According to GGA-PBEsol, tetragonal Al6CoPd4Ru [I4/mmm] (remark: doubtful: the cell and its end members may not have kept one structure) has an energy of mixing from CoPd2Al3 and RuPd2Al3 in the P4/mmm structure of 4.086 meV/atom.